Sr2Ag4SnGe3 (P-4m2), 119Sn Mössbauer spectrum / DFT (r2SCAN) / Sn isomer shift δ (vs. CaSnO₃ or SnO₂): 2.19 mm/s / Sn Mössbauer ΔEQ: 1.20 mm/s / electric field gradient Vzz at Sn: -14.5 ×10²¹ V/m² / Sn quadrupolar asymmetry parameter ηQ: 0.00
BaNi2Sn2 (C2/m), 119Sn Mössbauer spectrum / DFT (r2SCAN) / Sn isomer shift δ (vs. CaSnO₃ or SnO₂): 1.93 mm/s / Sn Mössbauer ΔEQ: -1.44 mm/s / electric field gradient Vzz at Sn: 17.3 ×10²¹ V/m² / Sn quadrupolar asymmetry parameter ηQ: 0.11
Zr5Sn2C3 (R-3m), 119Sn Mössbauer spectrum / DFT (r2SCAN) / Sn isomer shift δ (vs. CaSnO₃ or SnO₂): 2.08 mm/s / Sn Mössbauer ΔEQ: 2.60 mm/s / electric field gradient Vzz at Sn: -31.4 ×10²¹ V/m² / Sn quadrupolar asymmetry parameter ηQ: 0.00
Ra₃HfSn₂O₉ (P3̄m1), 119Sn Mössbauer spectroscopy / DFT (r2SCAN) / Sn isomer shift δ (vs. CaSnO₃ or SnO₂): 0.12 mm/s / Sn Mössbauer ΔEQ: -0.01 mm/s / electric field gradient Vzz at Sn: 0.112 ×10²¹ V/m² / Sn quadrupolar asymmetry parameter ηQ: 0.00
TiSnTe₆ (C2/m), 119Sn Mössbauer spectroscopy / r²SCAN+rVV10 / Sn isomer shift δ (vs. CaSnO₃ or SnO₂): 2.62 mm/s / Sn Mössbauer ΔEQ: 1.42 mm/s / electric field gradient Vzz at Sn: -17.0 ×10²¹ V/m² / Sn quadrupolar asymmetry parameter ηQ: 0.19
Au₂Zn₄Sn (P4₂/mnm), 119Sn Mössbauer spectroscopy / DFT (r2SCAN) / Sn isomer shift δ (vs. CaSnO₃ or SnO₂): 2.97 mm/s / Sn Mössbauer ΔEQ: -0.91 mm/s / electric field gradient Vzz at Sn: 10.4 ×10²¹ V/m² / Sn quadrupolar asymmetry parameter ηQ: 0.57
BaIn₂SnBr₆ (R3), 119Sn Mössbauer spectroscopy / r²SCAN+rVV10 / Sn isomer shift δ (vs. CaSnO₃ or SnO₂): 3.98 mm/s / Sn Mössbauer ΔEQ: 0.35 mm/s / electric field gradient Vzz at Sn: -4.22 ×10²¹ V/m² / Sn quadrupolar asymmetry parameter ηQ: 0.00
K₂SnS₆O₂₁ (P3̄), 119Sn Mössbauer spectroscopy / DFT (r2SCAN) / Sn isomer shift δ (vs. CaSnO₃ or SnO₂): -0.13 mm/s / Sn Mössbauer ΔEQ: -0.44 mm/s / electric field gradient Vzz at Sn: 5.29 ×10²¹ V/m² / Sn quadrupolar asymmetry parameter ηQ: 0.00
Sr₂SnTeSe₅ (Cmc2₁), 119Sn Mössbauer spectroscopy / r²SCAN+rVV10 / Sn isomer shift δ (vs. CaSnO₃ or SnO₂): 2.21 mm/s / Sn Mössbauer ΔEQ: 0.71 mm/s / electric field gradient Vzz at Sn: -7.84 ×10²¹ V/m² / Sn quadrupolar asymmetry parameter ηQ: 0.76
Li₄SnIrO₆ (C2), 119Sn Mössbauer spectroscopy / DFT (r2SCAN) / Sn isomer shift δ (vs. CaSnO₃ or SnO₂): 0.43 mm/s / Sn Mössbauer ΔEQ: -0.32 mm/s / electric field gradient Vzz at Sn: 3.81 ×10²¹ V/m² / Sn quadrupolar asymmetry parameter ηQ: 0.14
Sc₂Zn₆Sn₃ (P6̄2m), 119Sn Mössbauer spectroscopy / DFT (r2SCAN) / Sn isomer shift δ (vs. CaSnO₃ or SnO₂): 1.81 mm/s / Sn Mössbauer ΔEQ: -0.57 mm/s / electric field gradient Vzz at Sn: 6.74 ×10²¹ V/m² / Sn quadrupolar asymmetry parameter ηQ: 0.35
Ba4SrSn3O12 (Im-3m), 119Sn Mössbauer spectrum / DFT (r2SCAN) / Sn isomer shift δ (vs. CaSnO₃ or SnO₂): 0.25 mm/s / Sn Mössbauer ΔEQ: 1.98 mm/s / electric field gradient Vzz at Sn: -23.8 ×10²¹ V/m² / Sn quadrupolar asymmetry parameter ηQ: 0.00